First-principles data

short-circuited TiN(111)/Hf$_{0.5}$Zr$_{0.5}$O$_2$(100)/TiN(111) heterostructure with Ti-terminated TiN and with Hf$_{0.5}$Zr$_{0.5}$O$_2$ in the tetragonal P42/nmc phase, 8 cation planes thick, ordered alloy, clamped to the polar phase's lattice, pseudocubic indices, fourfold axis in the plane along the polar phase's long axis, rock-salt TiN strained to fit the film, abrupt single-domain model
functional: spin-polarized r2SCAN+rVV10 on geometries relaxed without spin
remark: the same calculation in HSE06 missed its lab check
electron barrier (mean of both interfaces): 0.57 eV
hole barrier (mean of both interfaces): 4.28 eV

wurtzite-phase GaN (0001) layer between two grounded Hf (0001) contacts, 8 cation planes thick, hcp Hf strained to fit the film, single domain
functional: PBEsol on r2SCAN+rVV10 geometries
remark: the same calculation in HSE06 missed its lab check; an interface reacted; a band edge may be pinned at the Fermi level; in GaN, electron barriers came out too high and hole barriers too low
electron barrier (interface that the polarization points away from): 0.27 eV
electron barrier (interface that the polarization points toward): 1.41 eV
hole barrier (interface that the polarization points away from): 1.62 eV
hole barrier (interface that the polarization points toward): 0.47 eV

a shorted capacitor of polar (Pca21) Hf0.5Zr0.5O2 (111) between N-ended MoN(0001) electrodes, 6 cation planes thick, ordered alloy, NiAs-type MoN strained to fit the film, abrupt single-domain model, polarization counted from cubic fluorite
functional: PBEsol on r2SCAN+rVV10 geometries
remark: the same calculation in HSE06 missed its lab check; the electrode is strained by up to 5.4%; an electrode reconstructed
electron barrier (interface that the polarization points away from): 2.64 eV
electron barrier (interface that the polarization points toward): 2.42 eV
hole barrier (interface that the polarization points away from): 1.36 eV
hole barrier (interface that the polarization points toward): 1.59 eV

shorted Ga$_{0.67}$Sc$_{0.33}$N thin-film capacitor (wurtzite structure, (0001) orientation) with MoN(0001) electrodes terminated by nitrogen, 8 cation planes thick, ordered alloy with zigzag chains of the rarer cation, NiAs-type MoN strained to fit the film, abrupt single-domain model
functional: r2SCAN+rVV10
remark: the same calculation in HSE06 missed its lab check; an electrode reconstructed
electron barrier (interface that the polarization points away from): 2.91 eV
electron barrier (interface that the polarization points toward): 2.68 eV
hole barrier (interface that the polarization points away from): 0.55 eV
hole barrier (interface that the polarization points toward): 0.78 eV

a shorted capacitor of polar (Pca21) Hf0.5Zr0.5O2 (001) between W(110) electrodes, 8 cation planes thick, ordered alloy, bcc W strained to fit the film, abrupt single-domain model, polarization counted from cubic fluorite, with W in place of all the outermost cations and 1 O added for each outermost cation at its top interface, polarized toward the top interface
functional: TASK on r2SCAN+rVV10 geometries
remark: the same calculation in HSE06 missed its lab check
electron barrier (interface that the polarization points away from): 1.89 eV
electron barrier (interface that the polarization points toward): 1.81 eV
hole barrier (interface that the polarization points away from): 3.46 eV
hole barrier (interface that the polarization points toward): 3.54 eV

a shorted capacitor of polar (Pca21) Hf0.5Zr0.5O2 (001) between Mo(110) electrodes, 8 cation planes thick, ordered alloy, bcc Mo strained to fit the film, abrupt single-domain model, polarization counted from cubic fluorite, with 1/2 O removed and 1/2 N added for each outermost cation at its top interface, polarized toward the top interface
functional: LDA on r2SCAN+rVV10 geometries
remark: the same calculation in HSE06 missed its lab check
electron barrier (interface that the polarization points away from): 1.33 eV
electron barrier (interface that the polarization points toward): 1.09 eV
hole barrier (interface that the polarization points away from): 2.68 eV
hole barrier (interface that the polarization points toward): 2.92 eV

(001)-oriented polar orthorhombic HfO$_2$ film (space group Pca2_1) between two short-circuited CoAl(110) electrodes, 8 cation planes thick, CsCl-type CoAl strained to fit the film, abrupt single-domain model, polarization counted from cubic fluorite
functional: PBEsol on r2SCAN+rVV10 geometries
remark: the same calculation in HSE06 missed its lab check; the electrode is strained by up to 7.3%
electron barrier (interface that the polarization points away from): 1.53 eV
electron barrier (interface that the polarization points toward): 2.35 eV
hole barrier (interface that the polarization points away from): 2.92 eV
hole barrier (interface that the polarization points toward): 2.10 eV

short-circuited Ru(0001)/HfO$_2$(001)/Ru(0001) capacitor with a polar Pca2_1 film, 8 cation planes thick, hcp Ru strained to fit the film, abrupt single-domain model, polarization counted from cubic fluorite
functional: r2SCAN+rVV10
remark: the same calculation in HSE06 missed its lab check; the electrode is strained by up to 6.4%
electron barrier (interface that the polarization points away from): 2.48 eV
electron barrier (interface that the polarization points toward): 2.70 eV
hole barrier (interface that the polarization points away from): 2.51 eV
hole barrier (interface that the polarization points toward): 2.29 eV

a shorted capacitor of wurtzite GaN (0001) between CoAl(110) electrodes, 8 cation planes thick, CsCl-type CoAl strained to fit the film, abrupt single-domain model
functional: LDA on r2SCAN+rVV10 geometries
remark: the same calculation in HSE06 missed its lab check; sensitive to spin; in GaN, electron barriers came out too high and hole barriers too low
electron barrier (interface that the polarization points away from): 0.43 eV
electron barrier (interface that the polarization points toward): 1.17 eV
hole barrier (interface that the polarization points away from): 1.52 eV
hole barrier (interface that the polarization points toward): 0.78 eV

(0001)-oriented wurtzite Al$_{0.67}$Sc$_{0.33}$N between shorted (111)-oriented aluminum electrodes, 8 cation planes thick, ordered alloy with zigzag chains of the rarer cation, fcc Al strained to fit the film, abrupt single-domain model, with 1 N added for each outermost cation at its top interface, polarized away from the top interface
functional: PBEsol with a finer k-mesh on r2SCAN+rVV10 geometries
remark: the same calculation in HSE06 missed its lab check; an electrode reconstructed
electron barrier (interface that the polarization points away from): 1.22 eV
electron barrier (interface that the polarization points toward): 0.80 eV
hole barrier (interface that the polarization points away from): 1.43 eV
hole barrier (interface that the polarization points toward): 1.85 eV

t-KNbO$_3$(001) (space group P4mm) between Rh-terminated RhAl(001) electrodes in short circuit, 17 cation planes thick, ending in KO, CsCl-type RhAl strained to fit the film, abrupt single-domain model
functional: PBEsol on r2SCAN+rVV10 geometries
remark: the same calculation in HSE06 missed its lab check; the electrode is strained by up to 5.6%; carriers spilled into the film in r2SCAN+rVV10, so barriers and fields reflect a pinned band edge, not the interface
electron barrier (interface that the polarization points away from): 0.69 eV
electron barrier (interface that the polarization points toward): -0.09 eV
hole barrier (interface that the polarization points away from): 0.86 eV
hole barrier (interface that the polarization points toward): 1.64 eV

short-circuited Ru(0001)/Hf$_{0.5}$Zr$_{0.5}$O$_2$(111)/Ru(0001) capacitor with a polar Pca2_1 film, 6 cation planes thick, ordered alloy, hcp Ru strained to fit the film, abrupt single-domain model, polarization counted from cubic fluorite, with 1/2 O removed and 1/2 N added for each outermost cation at its top interface, polarized toward the top interface
functional: PBEsol on r2SCAN+rVV10 geometries
remark: the same calculation in HSE06 missed its lab check
electron barrier (interface that the polarization points away from): 1.51 eV
electron barrier (interface that the polarization points toward): 1.40 eV
hole barrier (interface that the polarization points away from): 2.51 eV
hole barrier (interface that the polarization points toward): 2.62 eV

polar tetragonal (P4mm) PbTiO$_3$(001) slab between the (001) faces of two short-circuited platinum electrodes, 17 cation planes thick, ending in TiO2, fcc Pt strained to fit the film, abrupt single-domain model, with Nb in place of all the outermost cations at its top interface, polarized toward the top interface
functional: RPBE on r2SCAN+rVV10 geometries
remark: the same calculation in HSE06 missed its lab check
electron barrier (interface that the polarization points away from): 0.76 eV
electron barrier (interface that the polarization points toward): 0.60 eV
hole barrier (interface that the polarization points away from): 1.02 eV
hole barrier (interface that the polarization points toward): 1.18 eV

zero-bias junction of FE HfO$_2$(001) (Pca2_1) with Zr-terminated ZrN(111) on both sides, 8 cation planes thick, rock-salt ZrN strained to fit the film, abrupt single-domain model, polarization counted from cubic fluorite
functional: PBEsol on r2SCAN+rVV10 geometries
remark: the same calculation in HSE06 missed its lab check; the electrode is strained by up to 6.9%
electron barrier (interface that the polarization points away from): 1.00 eV
electron barrier (interface that the polarization points toward): 0.58 eV
hole barrier (interface that the polarization points away from): 3.34 eV
hole barrier (interface that the polarization points toward): 3.77 eV

shorted TiN/PbTiO$_3$/TiN ferroelectric capacitor (tetragonal P4mm film, all layers (001)-oriented), 17 cation planes thick, ending in TiO2, rock-salt TiN strained to fit the film, abrupt single-domain model
functional: LDA on r2SCAN+rVV10 geometries
remark: the same calculation in HSE06 missed its lab check; the electrode is strained by up to 8.1%; sensitive to the k-mesh; carriers spilled into the film in r2SCAN+rVV10, so barriers and fields reflect a pinned band edge, not the interface
electron barrier (interface that the polarization points away from): -0.03 eV
electron barrier (interface that the polarization points toward): -0.47 eV
hole barrier (interface that the polarization points away from): 1.56 eV
hole barrier (interface that the polarization points toward): 2.01 eV

short-circuited SrRuO$_3$/BaTiO$_3$/SrRuO$_3$ (001) capacitor with a tetragonal P4mm film and SrO-terminated electrodes, 17 cation planes thick, ending in TiO2, cubic perovskite SrRuO3 strained to fit the film, abrupt single-domain model
functional: r2SCAN+rVV10
remark: the same calculation in HSE06 missed its lab check
electron barrier (interface that the polarization points away from): 1.10 eV
electron barrier (interface that the polarization points toward): 0.39 eV
hole barrier (interface that the polarization points away from): 1.11 eV
hole barrier (interface that the polarization points toward): 1.82 eV

a shorted capacitor of wurtzite AlN (0001) between Zr(0001) electrodes, 8 cation planes thick, hcp Zr strained to fit the film, single domain
functional: PBEsol in Quantum ESPRESSO on r2SCAN+rVV10 geometries
remark: the same calculation in HSE06 missed its lab check; an electrode reconstructed; an interface reacted
electron barrier (interface that the polarization points away from): 1.77 eV
electron barrier (interface that the polarization points toward): 2.23 eV
hole barrier (interface that the polarization points away from): 2.45 eV
hole barrier (interface that the polarization points toward): 1.99 eV

polar tetragonal (P4mm) PbZr$_{0.5}$Ti$_{0.5}$O$_3$(001) slab between the (001) faces of two short-circuited copper electrodes, 17 cation planes thick, ending in (Zr,Ti)O2, ordered alloy, fcc Cu strained to fit the film, abrupt single-domain model
functional: RPBE on r2SCAN+rVV10 geometries
remark: the same calculation in HSE06 missed its lab check; a band edge may be pinned at the Fermi level
electron barrier (interface that the polarization points away from): 1.20 eV
electron barrier (interface that the polarization points toward): 0.19 eV
hole barrier (interface that the polarization points away from): 1.30 eV
hole barrier (interface that the polarization points toward): 2.31 eV

short-circuited Ag(111)/HfO$_2$(001)/Ag(111) capacitor with a polar Pca2_1 film, 8 cation planes thick, fcc Ag strained to fit the film, abrupt single-domain model, polarization counted from cubic fluorite
functional: PBEsol with a finer k-mesh on r2SCAN+rVV10 geometries
remark: the same calculation in HSE06 missed its lab check
electron barrier (interface that the polarization points away from): 2.40 eV
electron barrier (interface that the polarization points toward): 2.01 eV
hole barrier (interface that the polarization points away from): 1.97 eV
hole barrier (interface that the polarization points toward): 2.36 eV

wurtzite AlN (0001) film sandwiched between short-circuited SrO-terminated SrVO$_3$(001) electrodes, 8 cation planes thick, cubic perovskite SrVO3 strained to fit the film, single domain
functional: LDA on r2SCAN+rVV10 geometries
remark: the same calculation in HSE06 missed its lab check; an electrode reconstructed; an interface reacted; sensitive to spin; a band edge is near the Fermi level in r2SCAN+rVV10, so carriers may spill into the film
electron barrier (interface that the polarization points away from): 4.10 eV
electron barrier (interface that the polarization points toward): 0.05 eV
hole barrier (interface that the polarization points away from): 0.06 eV
hole barrier (interface that the polarization points toward): 4.11 eV

polar tetragonal (P4mm) BaTiO$_3$(001) slab between the (001) faces of two short-circuited platinum electrodes, 17 cation planes thick, ending in TiO2, at -2% biaxial strain, fcc Pt strained to fit the film, abrupt single-domain model
functional: TASK on r2SCAN+rVV10 geometries
remark: the same calculation in HSE06 missed its lab check; sensitive to the k-mesh; carriers spilled into the film in r2SCAN+rVV10, so barriers and fields reflect a pinned band edge, not the interface
electron barrier (interface that the polarization points away from): 0.68 eV
electron barrier (interface that the polarization points toward): -0.25 eV
hole barrier (interface that the polarization points away from): 2.00 eV
hole barrier (interface that the polarization points toward): 2.92 eV

polar tetragonal (P4mm) BaTiO$_3$(001) slab between the (001) faces of two short-circuited gold electrodes, 16 cation planes thick, ending in TiO2 below and BaO above, fcc Au strained to fit the film, abrupt single-domain model, polarized toward the top interface, reached by spontaneous reversal from the opposite polarity
functional: PBEsol with a finer k-mesh on r2SCAN+rVV10 geometries
remark: the same calculation in HSE06 missed its lab check; sensitive to the k-mesh; a band edge is near the Fermi level in r2SCAN+rVV10, so carriers may spill into the film
electron barrier (interface that the polarization points away from): 0.24 eV
electron barrier (interface that the polarization points toward): 0.43 eV
hole barrier (interface that the polarization points away from): 1.59 eV
hole barrier (interface that the polarization points toward): 1.40 eV

polar tetragonal (P4mm) BaTiO$_3$(001) slab between the (001) faces of two short-circuited iridium electrodes, 17 cation planes thick, ending in BaO, fcc Ir strained to fit the film, abrupt single-domain model
functional: r2SCAN+rVV10
remark: the same calculation in HSE06 missed its lab check; carriers spilled into the film in r2SCAN+rVV10, so barriers and fields reflect a pinned band edge, not the interface
electron barrier (interface that the polarization points away from): -0.29 eV
electron barrier (interface that the polarization points toward): 0.80 eV
hole barrier (interface that the polarization points away from): 2.53 eV
hole barrier (interface that the polarization points toward): 1.44 eV

short-circuited SrMoO$_3$/KNbO$_3$/SrMoO$_3$ (001) capacitor with a tetragonal P4mm film and SrO-terminated electrodes, 17 cation planes thick, ending in NbO2, cubic perovskite SrMoO3 strained to fit the film, abrupt single-domain model
functional: HSE06 band edges on the r2SCAN+rVV10 line-up
remark: this method missed its lab check; sensitive to the k-mesh; carriers spilled into the film in r2SCAN+rVV10, so barriers and fields reflect a pinned band edge, not the interface; rough, as the potential in the film isn't linear
electron barrier (interface that the polarization points away from): -0.16 eV
electron barrier (interface that the polarization points toward): -0.15 eV
hole barrier (interface that the polarization points away from): 3.04 eV
hole barrier (interface that the polarization points toward): 3.04 eV

(0001)-oriented wurtzite Al$_{0.67}$Sc$_{0.33}$N between shorted (111)-oriented platinum electrodes, 8 cation planes thick, ordered alloy with zigzag chains of the rarer cation, fcc Pt strained to fit the film, abrupt single-domain model, with Si in place of all the outermost cations at its top interface, polarized toward the top interface
functional: HSE06 band edges on the r2SCAN+rVV10 line-up
remark: this method missed its lab check; an electrode reconstructed
electron barrier (interface that the polarization points away from): 2.05 eV
electron barrier (interface that the polarization points toward): 2.78 eV
hole barrier (interface that the polarization points away from): 2.10 eV
hole barrier (interface that the polarization points toward): 1.36 eV

metal-ferroelectric-metal stack of (111)-oriented Pca2_1 Hf$_{0.5}$Zr$_{0.5}$O$_2$ and Ni(111) electrodes at zero bias, 6 cation planes thick, ordered alloy, fcc Ni strained to fit the film, abrupt single-domain model, polarization counted from cubic fluorite
functional: LDA on r2SCAN+rVV10 geometries
remark: the same calculation in HSE06 missed its lab check
electron barrier (interface that the polarization points away from): 1.44 eV
electron barrier (interface that the polarization points toward): 1.47 eV
hole barrier (interface that the polarization points away from): 2.53 eV
hole barrier (interface that the polarization points toward): 2.50 eV

short-circuited SrRuO$_3$/PbTiO$_3$/SrRuO$_3$ (001) capacitor with a tetragonal P4mm film and SrO-terminated electrodes, 21 cation planes thick, ending in TiO2, cubic perovskite SrRuO3 strained to fit the film, abrupt single-domain model
functional: LDA on r2SCAN+rVV10 geometries
remark: the same calculation in HSE06 missed its lab check; sensitive to spin; carriers spilled into the film in r2SCAN+rVV10, so barriers and fields reflect a pinned band edge, not the interface
electron barrier (interface that the polarization points away from): 1.18 eV
electron barrier (interface that the polarization points toward): -0.24 eV
hole barrier (interface that the polarization points away from): 0.35 eV
hole barrier (interface that the polarization points toward): 1.78 eV

polar tetragonal (P4mm) PbZr$_{0.5}$Ti$_{0.5}$O$_3$(001) slab between the (001) faces of two short-circuited silver electrodes, 17 cation planes thick, ending in PbO, ordered alloy, fcc Ag strained to fit the film, single domain
functional: RPBE on r2SCAN+rVV10 geometries
remark: the same calculation in HSE06 missed its lab check; an interface reacted
electron barrier (interface that the polarization points away from): 1.35 eV
electron barrier (interface that the polarization points toward): 0.99 eV
hole barrier (interface that the polarization points away from): 1.13 eV
hole barrier (interface that the polarization points toward): 1.49 eV

shorted capacitor of wurtzite Al0.67Sc0.33N (0001) on Pt(111) and under Al(111), 8 cation planes thick, ordered alloy with zigzag chains of the rarer cation, fcc Pt and fcc Al strained to fit the film, abrupt single-domain model, polarized away from the top interface
functional: TASK on r2SCAN+rVV10 geometries
remark: the same calculation in HSE06 missed its lab check; an electrode reconstructed
electron barrier (interface that the polarization points away from): 1.41 eV
electron barrier (interface that the polarization points toward): 2.75 eV
hole barrier (interface that the polarization points away from): 2.70 eV
hole barrier (interface that the polarization points toward): 1.35 eV

a shorted capacitor of tetragonal (P4mm) PbTiO3 (001) between Ag(001) electrodes, 17 cation planes thick, ending in TiO2, fcc Ag strained to fit the film, abrupt single-domain model
functional: spin-polarized r2SCAN+rVV10 on geometries relaxed without spin
remark: the same calculation in HSE06 missed its lab check; the electrode is strained by up to 5.0%; carriers spilled into the film in r2SCAN+rVV10, so barriers and fields reflect a pinned band edge, not the interface
electron barrier (interface that the polarization points away from): 0.68 eV
electron barrier (interface that the polarization points toward): -0.48 eV
hole barrier (interface that the polarization points away from): 1.26 eV
hole barrier (interface that the polarization points toward): 2.42 eV

zero-bias junction of FE HfO$_2$(001) (Pca2_1) with N-terminated WN(0001) on both sides, 8 cation planes thick, NiAs-type WN strained to fit the film, abrupt single-domain model, polarization counted from cubic fluorite
functional: RPBE on r2SCAN+rVV10 geometries
remark: the same calculation in HSE06 missed its lab check; the electrode is strained by up to 6.7%; an electrode reconstructed
electron barrier (interface that the polarization points away from): 1.82 eV
electron barrier (interface that the polarization points toward): 4.22 eV
hole barrier (interface that the polarization points away from): 2.87 eV
hole barrier (interface that the polarization points toward): 0.46 eV

a shorted capacitor of wurtzite Al0.67Sc0.33N (0001) between Si-ended NiSi2(111) electrodes, 8 cation planes thick, ordered alloy with zigzag chains of the rarer cation, fluorite-type NiSi2 strained to fit the film, abrupt single-domain model
functional: PBEsol with a finer k-mesh on r2SCAN+rVV10 geometries
remark: the same calculation in HSE06 missed its lab check
electron barrier (interface that the polarization points away from): 0.98 eV
electron barrier (interface that the polarization points toward): 1.01 eV
hole barrier (interface that the polarization points away from): 1.83 eV
hole barrier (interface that the polarization points toward): 1.79 eV